First-principles data

We ran DFT (r2SCAN) on monoclinic Ba$_{4}$SrAu$_{2}$S$_{2}$O$_{6}$ (C2/m) and found that its highest zone-centre vibration of the computed cell is 524.3 cm⁻¹.
When GaIn3As2PSb (Pm) is calculated with BEEF-vdW, the highest zone-centre vibration of the computed cell is 279.9 cm⁻¹.